a-InGaZnO4 cooled at a rate of 3 × 10¹² K/s, O atom (neighbours Ga at 1.82 Å (which has 3 O), Zn at 1.96 Å (4 O), In at 2.19 Å (5 O); 1.95 Å from the defect) at an O vacancy (charge +1; the missing O was bonded to 3 Ga; nearest metals Ga at 1.9 Å, Ga at 1.9 Å, Ga at 2.2 Å, Ga at 2.9 Å and Zn at 3.4 Å)
functional: LAK on r2SCAN geometries
remark: a learned potential made the glass; this form is never the stable one in HSE06
s contribution to the local spin moment in the PAW sphere: 0.004 electrons
p spin population ρp inside the atom's PAW sphere: 0.067 electrons